Computed values

Co3Cu4Ni3 (space group P3m1) | MACE-MPA-0 (machine-learned potential) | E_form 0.02 eV atom⁻¹
Hf3In6Rh4Sc3 (space group Amm2) | r²SCAN+rVV10 (remark: doubtful: it includes the strain energy of another functional's geometry) | E_form -0.72 eV atom⁻¹
Al3Ga2Mg2 (space group C2/m) | HSE06 (remark: doubtful: it includes the strain energy of another functional's geometry) | E_form -0.06 eV atom⁻¹
HfIn4N8Zr3 (space group I4mm) | r²SCAN+SOC (remark: doubtful: it includes the strain energy of another functional's geometry) | E_form -0.85 eV atom⁻¹